Calculated properties

compound	system	functional	computed energy gap [eV]	experiment
α-germanium(II) telluride	at a pressure of 3 GPa	B3PW91	1.02	GeTe (R3m) at ambient pressure: optical gap 0.8 eV (crystalline, approximate absorption edge, probably Burstein-shifted above the true gap)